SrMn4(PO4)6 (R-3) was studied in r2SCAN+U, where its max. atomic moment equals 2.61 μ_B, its magnetisation μ0M equals 0.00 T and its FM stabilisation energy against the most favourable competing order equals -4 meV per magnetic atom.

CrCoSi2 (P21) was studied in r2SCAN, where its max. atomic moment equals 0.75 μ_B, its magnetisation μ0M equals 0.21 T, its magnitude of the spin polarisation of the Fermi-level density of states equals 38 % and its FM stabilisation energy against the most favourable competing order equals 11 meV per magnetic atom.